Computed values

Q: What does DFT (r2SCAN) give for Al₄Ga₃Nb₂ (C2/m)?
A: The Al 3p PDOS per atom integrated over occupied states is 2.0 and the centroid of the occupied Al 3p PDOS (EF = 0) is -3.96 eV.